In-Ga-Zn oxide (amorphous, 10:1:1 metal atomic ratio), O atom (bonded to 4 In; 2.86 Å from the defect) at interstitial H (charge -1; as a hydroxyl; nearest metals In at 2.4 Å, In at 2.5 Å, In at 2.6 Å, In at 2.9 Å and In at 3.1 Å)
functional: r²SCAN
remark: such values missed their lab check; a learned potential made the glass; it may ionize in a larger cell; metals trap two of the electrons, and in HSE06 such forms are almost never as stable as charge +1
¹⁷O C_Q: 2.04 MHz
EFG asymmetry parameter η: 0.21

gas-phase dissociative electron attachment e⁻ + Si(CH2Ph)Cl3 → Si(CH2Ph)Cl2⁻ + Cl
functional: r2SCAN-D4//ωB97X-D3(BJ)
remark: not checked against measurements
0 K thermochemical threshold energy: 2.42 eV